First-principles data

When W(110) on Ti-ended CaTiO3(010) (orthorhombic perovskite structure) is calculated with r2SCAN+rVV10, the interfacial distance is 1.57 Å.
When the ZnF2(110) (rutile type)/Rh(001) interface is calculated with r2SCAN+rVV10, the interfacial distance is 1.88 Å.
We ran r2SCAN+rVV10 on the Sc2O3(110) (bixbyite type)/Cr(110) interface and found that its interfacial distance is 1.45 Å.
We ran r2SCAN+rVV10 on Ir(111) on La2SiO5(−101) (X1 oxyorthosilicate structure) and found that its interfacial distance is 2.08 Å.
When the ZnO(11−20) (wurtzite type)/Bi(0001) interface is calculated with r2SCAN+rVV10, the interfacial distance is 2.39 Å.
We ran r2SCAN+rVV10 on the HfO2(111) (baddeleyite structure)/Pb(001) interface and found that its interfacial distance is 2.67 Å.
When the GeO2(0001) (quartz structure)/Pd(001) interface is calculated with r2SCAN+rVV10, the interfacial distance is 2.66 Å.
We ran r2SCAN+rVV10 on the B2O3(01−11) (trigonal boria type)/Au(001) interface and found that its interfacial distance is 2.71 Å.
When Pt(111) on AlF3(01−12) (rhombohedral trifluoride structure) is calculated with r2SCAN+rVV10, the interfacial distance is 2.36 Å.
When the Ca-terminated CaZrO3(010) (orthorhombic perovskite type)/Mo(110) interface is calculated with r2SCAN+rVV10, the interfacial distance is 2.36 Å.
We ran r2SCAN+rVV10 on the HfO2(210) (polar orthorhombic hafnia structure)/Ag(001) interface and found that its interfacial distance is 1.95 Å.
We ran r2SCAN+rVV10 on the GeO2(100) (rutile structure)/Fe(110) interface and found that its interfacial distance is 0.999 Å.
When the CaZrO3(001) (orthorhombic perovskite type)/Ag(111) interface is calculated with r2SCAN+rVV10, the interfacial distance is 2.21 Å.
We ran r2SCAN+rVV10 on Pd(111) on YOF(0001) (rhombohedral oxyfluoride structure) and found that its interfacial distance is 2.43 Å.
When Pd(001) on CaMoO4(001) (scheelite structure) is calculated with r2SCAN+rVV10, the interfacial distance is 1.88 Å.
We ran r2SCAN+rVV10 on Sb(0001) on SnO2(100) (rutile structure) and found that its interfacial distance is 2.33 Å.